First-principles data

1. bare amorphous InGaZnO4, band of the Al-O stretch of O bonded to Al, Ga and Zn (mixed with the Ga-O stretch of O bonded to Al, Ga and Zn; skeletal bend at Zn bonded to five O; one mode per cell) at the reacting site before the step AlMe2* → AlMe* + Me* (earlier: AlMe3 monomer dissociates at its bond to Me), 1.2 nm² cell: DFT-PBEsol (remark: not checked against measurements; one small patch, and a learned potential made the glass; rough, from few k-points) infrared intensity per cell, sum of the two in-plane polarizations 410 km/mol
2. Ge(100)-(2×1):H with one H bonded to each Ge of every dimer, band of the skeletal bend at N bonded to two C and Hf (mixed with the torsion of CH3 bonded to C; skeletal bend at Hf bonded to Ge and three N; the lower in wavenumber of 2 such; one mode per cell) at the reacting site after the step Ge-H* + Hf(NEtMe)4 → Ge-Hf(NEtMe)3* + HNEtMe, cell area 1.3 nm²: DFT-PBEsol (remark: not checked against measurements; the product may have lower forms; rough, from few k-points) infrared intensity per cell, sum of the two in-plane polarizations 14 km/mol
3. Si0.5Ge0.5(100)-(2×1), with one H on each dimer atom, band of the bend of GeH bonded to Ge and two Si (2 modes per cell) at the reacting site after the step Si-H* + HfCl4 → Si-HfCl3* + HCl, 1.2 nm² cell: r2SCAN+rVV10 (remark: not checked against measurements; one random arrangement of the alloy; the product may have lower forms) infrared intensity I<sub>⊥</sub> (per cell, field perpendicular to the surface plane) 0.4 km/mol
4. pristine Rh(111), band of the umbrella of CH3 bonded to N (mixed with the antisymmetric deformation of CH3 bonded to Si; 2 modes per cell) at the reacting site after the step SiMe3(NMe2) → SiMe3* + NMe2*, cell area 1.0 nm²: rev-vdW-DF2 (remark: not checked against measurements; the product may have lower forms) infrared intensity I<sub>⊥</sub> (per cell, field perpendicular to the surface plane) 2.7 km/mol
5. bare Ir(111), band of the antisymmetric deformation of CH3 bonded to Al and Ir (the lower in wavenumber of 2 such; one mode per cell) at the reacting site before the step Cl* + AlMe2* → AlMe2Cl (earlier: AlMe2Cl monomer dissociates at its bond to Cl), 1.0 nm² cell: DFT-PBEsol (remark: not checked against measurements) infrared intensity I<sub>⊥</sub> (per cell, field perpendicular to the surface plane) 0.0 km/mol
6. hydroxylated α-Al<sub>2</sub>O<sub>3</sub>(0001) (15.3 bridging OH/nm²), band of the symmetric C-H stretch of CH3 bonded to Al (2 modes per cell) at the reacting site after the step O-SiMe3* + AlMe3 → O-AlMe2* + SiMe4 (earlier: SiMe3(NMe2) binds at O-H and loses NMe2 as HNMe2), cell area 1.4 nm²: rev-vdW-DF2 (remark: not checked against measurements; the product may have lower forms) infrared intensity I<sub>⊥</sub> (per cell, field perpendicular to the surface plane) 1.9 km/mol
7. bare AlN(10-10) surface, band of the antisymmetric Al-N stretch of N bonded to three Al and Hf (the 2nd highest in wavenumber of 3 such; one mode per cell) at the reacting site after the step Hf(NMe2)4 → Hf(NMe2)3* + NMe2*, cell area 0.9 nm²: rev-vdW-DF2 (remark: not checked against measurements; the product may have lower forms) infrared intensity I<sub>⊥</sub> (per cell, field perpendicular to the surface plane) 26 km/mol
8. α-cristobalite SiO<sub>2</sub>(101) slab bearing 4.9 single silanols (≡Si-OH) per square nanometer of surface, band of the Hf-Cl stretch of Cl bonded to Hf (one mode per cell) at the reacting site after the step O-HfCl3* + H2 → O-HfHCl2* + HCl (earlier: HfCl4 binds at O-H and loses Cl as HCl), cell area 1.6 nm²: DFT-PBEsol (remark: not checked against measurements; the product may have lower forms; rough, from few k-points) infrared intensity per cell, sum of the two in-plane polarizations 28 km/mol
9. bare Ru(0001), band of the skeletal bend at C bonded to O and Ru (mixed with the skeletal bend at Ru bonded to C and 9 Ru; 2 modes per cell) at the reacting site after the step W(CO)6 → W(CO)5* + CO*, 1.0 nm² cell: DFT-PBEsol (remark: not checked against measurements; the product may have lower forms) infrared intensity I<sub>⊥</sub> (per cell, field perpendicular to the surface plane) 0.2 km/mol
10. β-Si<sub>3</sub>N<sub>4</sub>(0001) with 6.0 NH<sub>2</sub>/nm² and 6.0 NH/nm², band of the antisymmetric Hf-N stretch of NH2 bonded to Hf (2 modes per cell) at the reacting site after the step N-HfCl(NH2)2* + NH3 → N-Hf(NH2)3* + HCl (earlier: HfCl4 binds at N-H and loses Cl as HCl, then NH3 replaces the grafted group's Cl with NH2, releasing HCl (twice)), cell area 1.5 nm²: rev-vdW-DF2 (remark: not checked against measurements; the product may have lower forms; less sure, as it couples to atoms that were held) infrared intensity I<sub>⊥</sub> (per cell, field perpendicular to the surface plane) 0.6 km/mol
11. bare buckled-dimer Si(100)-p(2×2) surface, band of the Si-Cl stretch of Cl bonded to Si (2 modes per cell) at the reacting site after the step HfCl3* → HfCl2* + Cl* (earlier: HfCl4 dissociates at its bond to Cl), cell area 1.2 nm²: DFT-PBEsol (remark: not checked against measurements; the product may have lower forms) infrared intensity I<sub>⊥</sub> (per cell, field perpendicular to the surface plane) 29 km/mol
12. pristine Mo(110), band of the umbrella of CH3 bonded to Si (one mode per cell) at the reacting site before the step F* + SiMe3* → SiMe3F (earlier: SiMe3F dissociates at its bond to F), cell area 1.1 nm²: DFT-PBEsol (remark: not checked against measurements) infrared intensity I<sub>⊥</sub> (per cell, field perpendicular to the surface plane) 2.5 km/mol